Computed values

With rev-vdW-DF2, we obtain for Sr2PdAuIn4 (0 1 0) [Amm2] (9.1 Å film) a work function of 3.74 eV.
Calculations on the (110) surface of La5AgZn4 [P4/mmm] (10.5 Å film) with r2SCAN meta-GGA (remark: doubtful: the cells may differ in a second way, such as a distortion that only some of them made, so their differences needn't come from the stated change) yield a work function of 2.89 eV.
With DFT (PBEsol), we obtain for Zr2VMnGe2 (0 0 1) [P-4m2] (14.1 Å film) a work function of 3.20 eV.
With WC, we obtain for the (110) surface of Ta2MoPd [P4/mmm] (11.4 Å film) a work function of 4.66 eV.
Calculations on ScAg2Zn (1 1 0) [P4mm] (4.7 Å film) with N12 yield a work function of 3.50 eV.
With r2SCAN meta-GGA, we obtain for fcc Pt (3 1 1) (4.7 Å film) a work function of 5.86 eV. Experiment gives Pt (Fm-3m) a work function of 5.6 eV (approximate value).
Calculations on a freestanding sheet of Hf3VSe6Te2 [Pm] (2 layers) with rVV10 yield a work function of 5.47 eV.
Calculations on the (11-20) surface of FeCo2Ni2 [R3m] (4.9 Å film) with DFT-LDA yield a work function of 4.32 eV.